First-principles data

r2SCAN+rVV10 predicts that Nb4SeS (P4mm) has a bulk modulus of 91 GPa.
r2SCAN gives NbV2Re6N6 (P63/mmc, #194) a bulk modulus of 391 GPa.